intermediate of the gas-phase ligand exchange Ru(acac)2(CO)2 + AlCl3 → Ru(acac)Cl(CO)2 + Al(acac)Cl2, singlet, with both the old and the new bonds; acac: acetylacetonate / ωB97X-D3(BJ) / entropy at 298 K and 1 bar relative to the separated reactants -192.0 J/(mol K) / total Hirshfeld charge on the first reactant's atoms 0.38 e
reactant complex of the gas-phase protolysis Cu(hfac)(cod) + CH3OH → Cu(CH3O)(cod) + Hhfac, singlet; Hhfac: hexafluoroacetylacetone (enol), cod: 1,5-cyclooctadiene, hfac: hexafluoroacetylacetonate / ωB97X-D3(BJ) / entropy at 298 K and 1 bar relative to the separated reactants -146.4 J/(mol K) / total Hirshfeld charge on the first reactant's atoms 0.05 e
reactant complex for gas-phase abstraction from ScBr3 by SiCl3 to give ScBr2 and SiBrCl3, calculated as a doublet / ωB97X-D3(BJ) / entropy at 298 K and 1 bar relative to the separated reactants -155.4 J/(mol K) / Sc-Cl distance (additional bond between the two reactants) 2.56 Å / Sc-Cl Mayer bond order (additional bond between the two reactants) 0.44 / total Hirshfeld charge on the first reactant's atoms -0.21 e / net spin population on the first reactant's atoms 0.12